Simulation summary

Calculations on orthorhombic La2MgSrO5 (space group Immm, No. 71) with HSE06 yield a computed energy gap of 4.26 eV. Calculations on orthorhombic HfSi2O6 (space group C222, No. 21) (under 5 GPa pressure) with mBJ yield a computed direct band gap of 8.185 eV. Calculations on rhombohedral ZrLaN2 (space group R-3m, No. 166) (+0.75% (0001) biaxial strain) with r2SCAN yield an a of 3.413 angstrom, a c of 17.56 angstrom, a ρ_calc of 7.263 g/cc, a nearest-neighbor distance averaged over all atoms of 2.386 angstrom, a minimum first-shell distance around La of 2.615 angstrom and a longest La bond length in the first coordination shell of 2.615 angstrom. Calculations on B11 TiAu (space group P4/nmm) (-2% biaxial strain in the (001) plane) with PET-OMat-S (machine-learned potential) yield an energy relative to the unstrained structure of 7.479 meV/atom and a mean in-plane normal stress in the tension-positive convention of -3.449 GPa. With PBEsol, we obtain for cubic Au3Cr (space group Pm-3m, No. 221) (parallel spins) a total magnetic moment per atom of 1.11 Bohr magnetons per atom. With MACE-MPA-0 (machine-learned potential), we obtain for AgAuSnO2 (space group C2/c) an E_form of -0.66 eV/atom. With r2SCAN, we obtain for monoclinic Sn3Mg2O8 (space group C2/m, No. 12) a ρ_calc of 5.473 g/cc, a nearest-neighbor distance averaged over all atoms of 2.035 angstrom, an a of 10.02 angstrom, a cell length b of 6.127 angstrom, a c of 5.353 angstrom and a conventional-cell β of 100.3 deg. With N12, we obtain for tetragonal Zr4HfC4As (space group I4/mmm, No. 139) a computed energy gap of 0.00 eV. Calculations on Ta2Co7 (space group C2/m) with optB88-vdW yield a computed energy gap of 0.00 eV. Calculations on Mn7Ru (space group I4/mmm) with r2SCAN (remark: doubtful: it includes the strain energy of another functional's geometry) yield an E_form of 0.15 eV/atom. Calculations on V4Fe5Ge (space group P4/mmm) with WC yield an E_form of -0.19 eV/atom. With r2SCAN+D3(BJ)-ATM, we obtain for monoclinic C6H6N2OS2 (space group P2_1, No. 4) (under 0.5 GPa pressure) a computed direct band gap of 1.929 eV. Calculations on tetragonal carbon bisulfide (space group P4_2/mnm, No. 136) (under 1.5 GPa pressure) with HSE06+D3(BJ) (remark: doubtful) yield a reciprocal of the direction-averaged inverse hole effective mass of 0.791 m₀. With rVV10, we obtain for monoclinic C8H18N2Te4 (space group C2/m, No. 12) (-0.75% (100) biaxial strain) a computed direct band gap of 0.829 eV. With HSE06, we obtain for Ag2HgSnSe4 (space group Pmn21) (+2% uniaxial strain along [001], other dimensions held) a computed direct band gap of 0.441 eV. Calculations on monoclinic Sr5N2Se2 (space group C2/m, No. 12) with MACE-MPA-0 (machine-learned potential) yield a V/N of 27.2 Å^3/atom.